compound, case, method, remark, result
pristine molybdenum (110) substrate, "surface Mo atom (bonded to 10 Mo, and to O of the adsorbate; level with the adsorbate-free surface's top heavy atom; one of 3 alike) beside intact adsorbed HCOOH, surface coverage 0.89 nm⁻²", r2SCAN ΔSCF on r2SCAN+rVV10 geometries, -, "core-level Mo 3d5/2 binding energy (from the Fermi level, calibrated to one measured line) 227.85 eV; core-level Mo 3d5/2 binding-energy shift (relative to the substrate's own line) -0.04 eV; initial-state part of the Mo 3d5/2 shift (relative to the substrate's own line) 0.12 eV; final-state (screening) part of the Mo 3d5/2 shift (relative to the substrate's own line) -0.16 eV"
clean m-HfO₂(1̄11), "Mo atom (bonded to 6 C) of intact adsorbed Mo(CO)6, surface coverage 0.76 nm⁻²", PBEsol ΔSCF on r2SCAN+rVV10 geometries, "its lab check passed, but had no case like this; its calibration, in a metal, may not carry over; less sure for a transition metal in a compound", "core-level Mo 3d5/2 binding energy (from the vacuum level of the adsorbate-free surface, calibrated to one measured line) 233.05 eV"
Mo(110)/amorphous SiO₂/Mo(110) with an excess of 1.8 O atoms nm⁻², Mo atom (bonded to 14 Mo at 2.72 to 3.20 Å; 4.4 Å into the electrode from the electrode's outer plane) in a stack, PBEsol ΔSCF on r2SCAN geometries, "atoms' shifts narrowly missed their lab check; one small model of the interface; the stack has a lower, rebuilt form", "core-level Mo 3d5/2 binding energy (from the Fermi level, calibrated to one measured line) 228.12 eV; core-level Mo 3d binding-energy shift (relative to the mean line inside the electrode) 0.00 eV; initial-state part of the Mo 3d shift (relative to the mean line inside the electrode) 0.00 eV; final-state (screening) part of the Mo 3d shift (relative to the mean line inside the electrode) 0.00 eV"
pristine copper (111) substrate, "Mo atom (in C5MoO5; bonded to 5 C, and to 2 Cu of the surface) of the adsorbed product of the step Mo(CO)6 → Mo(CO)5* + CO*, surface coverage 1.14 nm⁻²", RPBE ΔSCF on r2SCAN+rVV10 geometries, "its lab check passed, but had no case like this; its calibration, in a metal, may not carry over; the product may have lower forms; less sure for a transition metal in a compound", "core-level Mo 3d5/2 binding energy (from the Fermi level, calibrated to one measured line) 227.97 eV"
bare Rh(111), "Mo atom (in MoO2; bonded to 2 O, and to 3 Rh of the surface) of the adsorbed product of the step MoO2Cl* → MoO2* + Cl* (earlier: MoO2Cl2 dissociates at its bond to Cl), coverage 1.01 per nm²", RPBE ΔSCF on r2SCAN+rVV10 geometries, "its lab check passed, but had no case like this; its calibration, in a metal, may not carry over; the product may have lower forms; less sure for a transition metal in a compound", "core-level Mo 3d5/2 binding energy (from the Fermi level, calibrated to one measured line) 228.78 eV"